Simulation summary

At the r2SCAN+rVV10 level, the reaction C6H11O* + H2O → C6H12O + OH* at a full inhibitor layer of 3-hexyne (bound by hexyne + H* → C6H11*; 2.8 per nm²) on Cu2O(100) with 5.6 bridging OH per nm² (a model of copper's native oxide) (1.43 nm² cell) (remark: the reference surface relaxed to a lower form) shows a H–O separation at the saddle point for the bond that forms of 1.53 Å, an O–Cu separation at the saddle point for the bond that forms of 2.04 Å, a d_TS(O–H) of the bond cleaved in the reaction of 1.02 Å, a shorter of the two scissile carbon–copper bond distances at the transition state of 1.98 Å, a carbon–copper distance in the transition state for the longer of the two such bonds broken in the reaction of 2.24 Å and a d_TS(O–Cu) of the bond cleaved in the reaction of 2.44 Å.
At the r2SCAN+rVV10 level, the reaction O-Si(nPr)(OMe)2* + H → O-Si(nPr)(OMe)* + MeOH (ligand's removal by a hydrogen atom; following O-H* + Si(nPr)(OMe)3 → O-Si(nPr)(OMe)2* + MeOH; the grafted Si is bonded to one O of the surface) on α-cristobalite SiO2(101) with 4.9 single silanols per nm² (1.63 nm² cell) shows a R(H-O) in the transition-state geometry, new bond of 1.09 Å, a d(Si–O) at the TS (bond cleaved) of 1.86 Å and a minimum possible magnitude of the imaginary frequency at the saddle point of 287 cm⁻¹.
According to r2SCAN+rVV10, the reaction O-H* + O-Hf(OMe)3* → (O)2Hf(OMe)2* + MeOH (later ligand exchange; following O-H* + Hf(OMe)4 → O-Hf(OMe)3* + MeOH; the grafted Hf is bonded to two O of the surface) on hydroxylated monoclinic HfO2(-111), with 2.3 terminal OH and 2.3 bridging OH per nm² (1.31 nm² cell) has a R(H-O) in the transition-state geometry, new bond of 1.12 Å, a d(O–H) at the TS (bond cleaved) of 1.38 Å, a d(Hf–O) at the TS (bond cleaved) of 2.20 Å and a minimum possible magnitude of the imaginary frequency at the saddle point of 186 cm⁻¹.
According to r2SCAN+rVV10, the reaction OH* + BuPO3H2 → O2P(OH)Bu* + H2O (BuPO3H2 = butylphosphonic acid) on OH-terminated amorphous Ta₂O₅ (4.7 OH nm⁻²) (slab cell with a surface area of 1.27 nm²) (remark: one patch of a glass that a learned potential made; the slab has a lower form) has a H–O separation at the saddle point for the bond that forms of 1.06 Å, a Ta–O separation at the saddle point for the bond that forms of 2.77 Å, a d_TS(O–H) of the bond cleaved in the reaction of 1.38 Å and a lower limit on the imaginary-mode wavenumber at the TS of 34 cm⁻¹.
According to r2SCAN+rVV10, the reaction aniline → NHPh* + H* (by N-H scission) on pristine (110) surface of RuO₂ (slab cell with a surface area of 1.18 nm²) (remark: r2SCAN+rVV10's magnetism here may be an artefact) has a H–O separation at the saddle point for the bond that forms of 1.21 Å, a d_TS(N–H) of the bond cleaved in the reaction of 1.33 Å and a lower limit on the imaginary-mode wavenumber at the TS of 1206 cm⁻¹.
At the r2SCAN+rVV10 level, the reaction C4H10O3P* + H2 → BuPO3H2 + H* at a full inhibitor layer of butylphosphonic acid (bound by BuPO3H2 → PC4H10O3* + ½ H2; 5.7 per nm²) on Ru(0001) (clean surface) (slab cell with a surface area of 1.57 nm²) shows a H–O separation at the saddle point for the bond that forms of 1.24 Å, a H-H distance at the transition state, for a bond that the reaction breaks of 1.06 Å, a smallest of the 3 scissile oxygen–ruthenium bond distances at the transition state of 2.10 Å, a longest oxygen–ruthenium distance in the transition state among the 3 such bonds broken in the reaction of 2.40 Å, a lower limit on the imaginary-mode wavenumber at the TS of 1005 cm⁻¹ and a zero-point correction to the activation energy measured from the separated reactants of 0.06 eV.
At the r2SCAN+rVV10 level, the reaction C5H7O2* + H2 → Hacac + H* at a full inhibitor layer of acetylacetone (enol) (bound by Hacac → C5H7O2* + ½ H2; 3.3 per nm²) on Mo(110) (clean surface) (slab cell with a surface area of 1.54 nm²) shows a H–O separation at the saddle point for the bond that forms of 1.17 Å, a H-H distance at the transition state, for a bond that the reaction breaks of 1.08 Å, a smallest of the 4 scissile carbon–molybdenum bond distances at the transition state of 2.13 Å, a longest carbon–molybdenum distance in the transition state among the 4 such bonds broken in the reaction of 2.47 Å, a smallest of the 6 scissile oxygen–molybdenum bond distances at the transition state of 2.16 Å and a longest oxygen–molybdenum distance in the transition state among the 6 such bonds broken in the reaction of 3.01 Å.
According to r2SCAN+rVV10, the reaction Si(nBu)(OH)3 → C4H11O3Si* + H* (by O-H scission; Si(nBu)(OH)3 = butyltrihydroxysilane) on OH-terminated amorphous Al₂O₃ (7.2 OH nm⁻²) (slab cell with a surface area of 1.11 nm²) (remark: crowded by its periodic images; one patch of a glass that a learned potential made; the slab has a lower form) has a H–O separation at the saddle point for the bond that forms of 1.18 Å, an O–Al separation at the saddle point for the bond that forms of 1.84 Å, a d_TS(O–H) of the bond cleaved in the reaction of 1.24 Å and a lower limit on the imaginary-mode wavenumber at the TS of 585 cm⁻¹.
According to r2SCAN+rVV10, the reaction aniline → NHPh* + H* (by N-H scission) on native oxide of Co metal (wurtzite CoO(0001) model, 5.7 bridging OH groups per nm²) (slab cell with a surface area of 1.40 nm²) has a H–O separation at the saddle point for the bond that forms of 1.00 Å, a N–Co separation at the saddle point for the bond that forms of 1.98 Å, a d_TS(N–H) of the bond cleaved in the reaction of 2.00 Å and a lower limit on the imaginary-mode wavenumber at the TS of 296 cm⁻¹.
According to r2SCAN+rVV10, the reaction O-H* + Hf(OtBu)4 → O-Hf(OtBu)3* + tBuOH (Hf(OtBu)4 = tetrakis(tert-butoxo)hafnium) on OH- and NH-terminated β-Si₃N₄(0001) (6.0 OH/nm², 6.0 NH/nm²) (slab cell with a surface area of 1.50 nm²) (remark: the slab has a lower form) has a H–O separation at the saddle point for the bond that forms of 1.24 Å, a Hf–O separation at the saddle point for the bond that forms of 2.40 Å, a d_TS(O–H) of the bond cleaved in the reaction of 1.18 Å, a d_TS(Hf–O) of the bond cleaved in the reaction of 2.09 Å, a lower limit on the imaginary-mode wavenumber at the TS of 780 cm⁻¹ and a zero-point correction to the activation energy measured from the separated reactants of 0.03 eV.
At the r2SCAN+rVV10 level, the reaction C11H19O2* + H2O → Hthd + OH* at a full inhibitor layer of 2,2,6,6-tetramethyl-3,5-heptanedione (enol) (bound by Hthd → C11H19O2* + ½ H2; 1.3 per nm²) on bare Cu(111) (1.48 nm² cell) shows a H–O separation at the saddle point for the bond that forms of 1.17 Å, a d_TS(O–H) of the bond cleaved in the reaction of 1.23 Å, a smallest of the 5 scissile oxygen–copper bond distances at the transition state of 2.01 Å, a longest oxygen–copper distance in the transition state among the 5 such bonds broken in the reaction of 3.47 Å, a lower limit on the imaginary-mode wavenumber at the TS of 386 cm⁻¹ and a zero-point correction to the activation energy measured from the separated reactants of 0.00 eV.
According to r2SCAN+rVV10, the reaction EtOH → OEt* + H* (by O-H scission; EtOH = ethanol) on amorphous WO₃ with 4.1 × 10¹⁴ OH/cm² (model of W native oxide) (slab cell with a surface area of 1.46 nm²) (remark: one patch of a glass that a learned potential made) has a H–O separation at the saddle point for the bond that forms of 1.20 Å, an O–W separation at the saddle point for the bond that forms of 2.03 Å, a d_TS(O–H) of the bond cleaved in the reaction of 1.22 Å and a lower limit on the imaginary-mode wavenumber at the TS of 1134 cm⁻¹.
According to r2SCAN+rVV10, the reaction OH* + CF3COOH → O2CCF3* + H2O (surface group's replacement) on hydroxylated rutile SnO2(110), with 4.7 terminal OH and 4.7 bridging OH per nm² (1.29 nm² cell) (remark: sensitive to the slab's thickness) has a R(H-O) in the transition-state geometry, new bond of 1.03 Å, a R(Sn-O) in the transition-state geometry, new bond of 2.57 Å, a d(O–H) at the TS (bond cleaved) of 1.53 Å, a d(Sn–O) at the TS (bond cleaved) of 2.38 Å and a minimum possible magnitude of the imaginary frequency at the saddle point of 83 cm⁻¹.
At the r2SCAN+rVV10 level, the reaction C5H7O2* + H2 → Hacac + H* at a full inhibitor layer of acetylacetone (enol) (bound by Hacac + OH* → C5H7O2* + H2O; 3.0 per nm²) on hydroxylated monoclinic ZrO2(-111), with 4.5 bridging OH per nm² (1.33 nm² cell) shows a H–O separation at the saddle point for the bond that forms of 1.00 Å, a H–Zr separation at the saddle point for the bond that forms of 2.08 Å, a H-H distance at the transition state, for a bond that the reaction breaks of 1.72 Å, a shorter of the two scissile oxygen–zirconium bond distances at the transition state of 2.32 Å, an oxygen–zirconium distance in the transition state for the longer of the two such bonds broken in the reaction of 2.40 Å and a lower limit on the imaginary-mode wavenumber at the TS of 632 cm⁻¹.
At the r2SCAN+rVV10 level, the reaction OH* + AcOH → OAc* + H2O (AcOH = acetic acid) on amorphous MoO₃ with an OH density of 4.1 nm⁻², as a model of native Mo oxide (slab cell with a surface area of 1.46 nm²) (remark: one patch of a glass that a learned potential made) shows a H–O separation at the saddle point for the bond that forms of 1.28 Å, a Mo–O separation at the saddle point for the bond that forms of 2.06 Å, a d_TS(O–H) of the bond cleaved in the reaction of 1.12 Å, a d_TS(Mo–O) of the bond cleaved in the reaction of 2.03 Å, a lower limit on the imaginary-mode wavenumber at the TS of 136 cm⁻¹ and a zero-point correction to the activation energy measured from the separated reactants of -0.02 eV.
At the r2SCAN+rVV10 level, the reaction O-H* + MoO2Cl2 → O-MoOCl2(OH)* on TiN(111) capped by 1 ML O in the next-layer N positions, with one in three O bearing H (slab cell with a surface area of 0.93 nm²) shows a H–O separation at the saddle point for the bond that forms of 1.31 Å, a Mo–O separation at the saddle point for the bond that forms of 2.58 Å, a d_TS(O–H) of the bond cleaved in the reaction of 1.10 Å and a lower limit on the imaginary-mode wavenumber at the TS of 309 cm⁻¹.